Crystal	System	Theory	Remark	Added area-specific resistance vs. the undoped boundary [fΩ m²]	Specific resistance (resistance × area) [fΩ m²]	Mean reflection coefficient for electrons [%]	Areal Landauer conductance [×10¹⁵ S/m²]
F solute at a symmetric Σ11 (113)/[1-10] tilt boundary in BCC Mo	interstitial solute, areal density 1.01 nm⁻²	PBEsol + Landauer transport	the same calculation in r2SCAN missed its lab check on pure metals' clean boundaries; may not be converged	0.046	0.863	52.1	0.6036